one Ne atom on free-standing monolayer 1H-MoS2 with one Mo vacancy | RPBE-D3(0) on r²SCAN+rVV10 geometries (remark: r2SCAN+rVV10 missed its lab check on the few such cases measured) | E_ads (physisorption, negative = bound) -0.035 eV | intrapore well energy relative to the isolated guest 1.96 eV
atomic S on the Si-terminated tetragonal MoSi2(112) surface, S areal density 1.2 nm⁻², minimum-energy site | rev-vdW-DF2 (remark: this method missed its lab check on pure metals) | S adsorption energy E_ads referenced to gas-phase H₂S minus H₂ (negative values are exothermic) -1.39 eV
AlCl₃ at the mono-F-terminated Si(111) surface, one F per topmost Si, molecular adsorption, coverage 0.87 nm⁻² | rev-vdW-DF2//r²SCAN+rVV10 (remark: not checked against measurements; an idealized termination) | E_ads (vs. ½ Al₂Cl₆) 0.17 eV
BH₃ adsorbed on OH-terminated amorphous SiO₂ (4.1 OH nm⁻²), molecular adsorption, coverage 0.69 nm⁻² | HSE06-D3//r²SCAN+rVV10 (remark: the same calculation in r2SCAN+rVV10 missed its lab check; one small patch, and a learned potential made the glass; the surface is metastable, as it has a lower form; at best metastable, as a reacted form is lower in r2SCAN+rVV10) | E_ads (vs. ½ B₂H₆) 0.08 eV
AlCl3 adsorbed on a free sheet of graphene, coverage 0.77 per nm², intact | RPBE-D3//r²SCAN+rVV10 (remark: not checked against measurements) | E_ads (vs. ½ Al₂Cl₆) 0.09 eV
AlCl₃ adsorbed on GaN(101̄0) carrying a single NH₂ on every top-layer Ga and a single H on every top-layer N, molecular adsorption, coverage 1.01 nm⁻² | rev-vdW-DF2//r²SCAN+rVV10 (remark: not checked against measurements) | E_ads (vs. ½ Al₂Cl₆) -1.87 eV
P adsorbed on Si-terminated CoSi₂(111), P areal density 2.0 nm⁻², minimum-energy site | r²SCAN+rVV10 on rescaled rev-vdW-DF2 geometries (remark: the same calculation in rev-vdW-DF2 missed its lab check on pure metals; the thin clean slab is slightly more stable with its upper planes slid) | ΔE_P = E(P*) + (3/2) E(H₂, gas) − E(*) − E(PH₃, gas) -0.55 eV
AlMe2Cl adsorbed on fluorinated α-Al2O3(0001), with 5.1 terminal F and 5.1 bridging F per nm², molecular adsorption, coverage 0.73 nm⁻² | HSE06-D3//r²SCAN+rVV10 (remark: not checked against measurements) | adsorption energy relative to ½ [AlMe2Cl]2 -1.08 eV
AlMe2Cl on the clean, unpassivated RuAl(110) surface, molecular adsorption, coverage 1.00 nm⁻² | vdW-DF2 (remark: the same calculation in r2SCAN+rVV10 missed its lab check; at best metastable, as a reacted form is lower in r2SCAN+rVV10) | adsorption energy relative to ½ [AlMe2Cl]2 -0.51 eV
one H2 molecule on free-standing pristine monolayer h-BN | r²SCAN+rVV10 (remark: r2SCAN+rVV10 missed its lab check on the few such cases measured) | E_ads (physisorption, negative = bound) -0.043 eV
H-covered AlN(0001)-2×2 with N adatoms, reaction GaCH3(g) → GaCH3* (adsorption of a growth species), 1.00 nm² cell | rev-vdW-DF2//r²SCAN+rVV10 (remark: not checked against measurements; includes a rearrangement of the surface; other bonds change too) | adsorbate binding energy Eb (negative if bound) -1.62 eV
AlMe2Cl adsorbed on bare MgO(100), coverage 0.71 per nm², intact | r²SCAN+rVV10 (remark: not checked against measurements) | adsorption energy relative to ½ [AlMe2Cl]2 -1.58 eV